crystal & space group & system & functional & result \\
\hline
Rb2VBr5 & I4mm & -2.4% uniaxial strain along [001] & r²SCAN & cell length a 7.931 Å; cell parameter along the c axis 9.247 Å; crystallographic density D_x 3.548 g cm⁻³; average nearest-neighbor distance ⟨d_NN⟩ 2.753 Å; d_min(V–first shell) 2.342 Å; maximum first-shell V–neighbour separation r_max 2.520 Å \\
ordered W0.25Mo0.75O2 & Immm, no. 71 & in the unit cell of WTi3O8 & r²SCAN & mean density of states in a window of roughly ±0.4 eV centred on E_F 0.504 states/eV per atom \\
InGa3Al3As7 & R3m, no. 160 & in the unit cell of InGa3Al3P7 & GGA-PBEsol & bulk modulus 109 GPa \\
AlMo5 & Cmmm, no. 65 & - & HSE & formation enthalpy -0.06 eV atom⁻¹ \\
Hf5Fe4Ge & P4/mmm & - & PBEsol+DMFT & largest persistent d-electron local moment in the paramagnet 0.264 Bohr magnetons; max. d-shell μ_inst 1.690 Bohr magnetons; quasiparticle mass renormalization 1.246 \\
BaGd2Se3 & P-3m1, no. 164 & in the unit cell of BaLa2Se3 & PBEsol+SOC & mean density of states in a window of roughly ±0.2 eV centred on E_F 1.756 states/eV per atom; max. atomic spin moment m_s 6.584 Bohr magnetons; largest orbital moment magnitude on any atom 0.371 Bohr magnetons \\
ordered Hf0.5Zr0.5O2 & P21/c, no. 14 & - & MACE-MPA-0+D3(BJ) (machine-learned potential) & energy relative to the I41/amd phase -7.08 meV per atom \\
ordered InP0.5As0.5 & R-3m, no. 166 & - & SCAN+rVV10 & formation enthalpy -0.18 eV atom⁻¹ \\
V2Rh3 & I4/mmm, no. 139 & in the unit cell of V2Pd3 & r²SCAN & mean density of states in a window of roughly ±0.2 eV centred on E_F 1.247 states/eV per atom \\
LaAuAl & P-6m2, no. 187 & - & MS-PBEl & volume per atom 24.1 Å³ per atom \\
CdMg2ZnS4 & P3m1, no. 156 & - & GGA-PBEsol & bulk modulus 63 GPa \\
Co6CuAg & Pmm2, no. 25 & under 5 GPa & r²SCAN & net magnetization 1.41 μB per atom \\